Formula	System	Theory	Remark	Result
bare W(110)	reaction SiH3(NiPr2) → SiH3* + NiPr2* (SiH3(NiPr2) = (diisopropylamino)silane), 1.13 nm² cell, gas at 10 Pa	transition-state theory on optB88-vdW//r2SCAN+rVV10	r2SCAN+rVV10 missed its lab check on sticking probabilities; with estimated vibrations	log10 of the rate constant from the adsorbed state in s⁻¹ at 250 °C 7.3
perovskite-phase SrTiO3 with Ba occupying 4 of the Sr sites in 8 formula units	one quasi-random cell, (001) film at -3% biaxial strain, space group P42mc	DFT-LDA	not checked against measurements; for one orientation of the dopants	strain energy relative to the unstrained cell 103.1 meV per formula unit; average biaxial stress (+ tensile, − compressive) -9.5 GPa
the gas-phase reaction Al(Me-amd)I2 → Al(CH3NC(CH3)NCH2)I2 + H	Me-amd: N,N'-dimethylacetamidinate	a collision-limit estimate on r2SCAN-D4//PBE0-D3(BJ) with Lindemann falloff	not checked against measurements	log₁₀ k_ub (s⁻¹), upper bound at T = 300 °C and p(N2) = 100 Pa -15.3
an adlayer of atomic B on Ir(211)	1.09 nm² cell	RPBE//rev-vdW-DF2	the surface itself rearranges	average formation energy per adsorbate at a coverage of 11.0 nm⁻², relative to gas-phase BH3 and H2 -1.27 eV; average formation energy per adsorbate at a coverage of 20.1 nm⁻², relative to gas-phase BH3 and H2 -1.10 eV